compound, system, theory, remark, change in ideal tensile strength (ITS) with respect to the undoped grain boundary [%]
interstitial O at the (11-21)[1-100] symmetric tilt grain boundary in hcp Ti, "GB coverage: 1 O/(0.25 nm²), loading: tension along the GB normal, T: 0 K, lateral lattice: fixed, bicrystal: 36 sites, min. width: 5.1 Å, GB spacing: 13 Å", DFT-PBEsol, "not checked against measurements; a lower structure of the boundary may exist; the cell's two boundaries interact; the boundary hardly binds this guest, so it's unlikely to reach this coverage; the boundary with O rearranged before its highest stress; the clean boundary gave way in part first, so it may depend much on the loading steps; too small to tell from the scatter between runs", -3.4